Simulation summary

A Ga atom (bonded to 4 O; 3.24 Å from the defect) at an O vacancy with one H 2.1 Å away (charge -1; as H on metal; the missing O was bonded to 1 In, 1 Ga and 1 Zn; the metals nearest to the vacant site are Zn at 1.5 Å, Ga at 1.6 Å, In at 2.4 Å, Ga at 3.1 Å and Zn at 3.3 Å) in a-In–Ga–Zn–O with cation ratio In:Ga:Zn = 1:3:2 was studied in HSE06 on r2SCAN geometries (remark: such values missed their lab check; a learned potential made the glass; the structure isn't a minimum in HSE06; metals trap two of the electrons, and in HSE06 such forms are almost never as stable as charge +1), where its ⁷¹Ga quadrupole coupling constant (C_Q) equals -20.7 MHz.
Within RPBE at r2SCAN's lattice, a substitutional C impurity at the Al site neighboring a substitutional La impurity at the Al site in sapphire (aluminum oxide) (charge +2, C1 symmetry, local vibrational mode: the 3rd highest of 3, mostly of atoms other than the defect's C) (remark: its lab check passed, but had no case like this) is found to have an ω_harm of 1041 cm-1.
Within HSE06 (partly with r2SCAN force constants) + T-matrix and Boltzmann transport, a substitutional Ti impurity at the In site in wurtzite indium(III) nitride (P6₃mc) (defect charge +1, conc. 1E20 cm-3, w/o free-carrier scattering, directional avg.) (remark: the same calculation in r2SCAN missed its lab check on dopants that give free carriers; the defect's scattering is probably a little low; from a small supercell, whose images affect the defect strongly) is found to have a LTC at 300 K with the defect modelled solely by changes in interatomic force constants of 90.6 W/(m·K).
Within rev-vdW-DF2, SiI₃OCH₃* → CH₃O* + SiI₃* on the Si-terminated ZrSi₂(021) surface (c < a < b) (remark: this method missed its lab check; the path may rise further; only an estimate, as no saddle converged; further bonds break past the saddle) is found to have an intrinsic activation energy of the surface step, from the adsorbed reactant of 0.15 eV and a transition-state energy referenced to the vapour-phase reactant of -0.71 eV.
the reaction Ru(cymene)(tmm)* → Ru(cyclo[C(C(CH3)2)CHCHC(CH3)CHCH])(tmm)* + H* on Ru(0001) precovered with 7.5 CO per nm² (1.59 nm² cell, cymene: p-cymene, tmm: trimethylenemethane) was studied in RPBE//rev-vdW-DF2 (remark: the barrier may be far too high, as the path may not begin at the reactant's lowest pose), where its ΔEa,app (covered − clean), with gas-phase reference states equals 2.55 eV.
Within r2SCAN meta-GGA, the bcc Mo(001)/N (6.7 atoms/nm²)/bcc Mo(001) interface (listed in order from bottom to top, close-packed rows aligned in plane) (remark: an idealized interface; a lower electronic state may exist) is found to have a net Bader charge of the N normalized to interface area of -10.4 e/nm².
Within r2SCAN+rVV10, a single Al adatom at a B step (with a triangular microfacet) of Pd(111) (remark: this method missed its lab check on barriers; the adatom is metastable, as it's lower once it enters or rearranges the surface; the slab's magnetism may be an artefact) is found to have a migration barrier on the upper terrace, by hopping of 0.175 eV, a hopping activation energy along the base of the step of 0.327 eV, a barrier for adatom descent by rolling over the step edge, from the upper-edge site of 0.624 eV, an additional step-edge barrier for hopping down, taken as descent saddle energy minus terrace saddle energy of 0.489 eV, a downhill exchange barrier at the step, from the upper edge of 0.100 eV and an Ehrlich–Schwöbel barrier via atomic exchange (saddle-point energy at the step minus that on the terrace) of -0.036 eV.
Within DD-PBE0 on HSE06 geometries, Al on Ge's site next to a vacancy of O in rutile GeO2 (P42/mnm) (charge 0, spin 1/2, about C2v symmetry, nucleus: Ge with 6 O at 1.87 to 1.91 Å, 3.42 Å from the atom with the most spin, mean of 4 alike) (remark: this charge is never the stable one) is found to have a ⁷³Ge quadrupolar coupling constant of 16.1 MHz and an integrated spin magnetization in the atom's Voronoi volume of 0.005 electrons.
the reaction SiH4* → SiH3* + H* on Ni-terminated δ-Ni2Si(100) (axes b < a < c) precovered with 2.9 PF3 per nm² (1.05 nm² cell) was studied in r2SCAN+rVV10//rev-vdW-DF2 (remark: the same calculation in rev-vdW-DF2 missed its lab check on clean surfaces' barriers; the layer rearranges into a higher form than its reference, and a lower one may exist), where its ETS − E(separately adsorbed products) equals 0.30 eV.
Within PBEsol ΔSCF on r2SCAN+rVV10 geometries, a Si atom (bonded to H and 3 N) of intact adsorbed SiH(NMe2)3 on p(2×2) asymmetric-dimer reconstruction of clean Ge(100) (coverage = 0.78/nm2) (remark: its lab check passed, but had no case like this) is found to have a Si 2p3/2 binding energy (referenced to the vacuum level of the adsorbate-free surface, calibrated to one measured line) of 107.21 eV.
Vacancy-assisted diffusion of substitutional Ni on Be sites in wurtzite beryllia (P6₃mc) (path: the lowest for long-range travel within one plane, charge -2) was studied in r2SCAN meta-GGA (remark: a rival form or path lies close; not checked against measurements), where its activation volume for migration (positive when the barrier increases with pressure) equals 1.5 Å^3.
Within RPBE//r2SCAN+rVV10, the reaction Sn(Me2amd)3* + F* → Sn vacancy + SnF(Me2amd)3(g) (Me2amd = N,N'-dimethylacetamidinate) at a top Sn atom (originally bonded to 6 F) on SnF₄ (001) (periodic surface cell, 1.65 nm² in area) (remark: not checked against measurements; a state may be metastable) is found to have an energy required for desorption of the etch product of 0.98 eV.